Calculations on interstitial H in amorphous InGaZnO4 of low density (4.75 g/cm³) (168-atom sample no. 2) with DD-PBE0 (remark: a learned potential made the glass; not checked against measurements) yield a charge transition level ε(+1/-1) below the CBM using the lowest-energy site of each charge state (-1 state restricted to the hydride) of -0.04 eV and an energy separation E_C − E_T for the +1/-1 transition between the lowest-energy sites of the two charge states of 0.40 eV.